We ran r2SCAN on In2Al2S5O (space group C2) and found that its average electron effective mass is 0.18 m0. When HfZrF₈ (space group P2, monoclinic) is calculated with PBE+D3(BJ) (remark: doubtful), the ∠(a, c) of the conventional cell is 115.3 °.